Q: What does rev-vdW-DF2 give for the reaction Ru(cyclo[CH2CHCHCHCHCH])(cymene)* → Ru(cymene)* + cyclo[CH2CHCHCHCHCH]* on Ru(10-11) (cymene: p-cymene) (remark: the barrier may be too low, as DFT didn't follow the whole path; the barrier may be far too high, as the path may not begin at the reactant's lowest pose)?
A: The length of the breaking Ru-C bond in the transition state is 3.23 Å, the imaginary frequency of the transition state (magnitude, rigid slab) is 47 1/cm, the net adsorbate charge at the transition state from Bader analysis is -0.77 e and the ZPE correction to the forward barrier is 0.08 eV.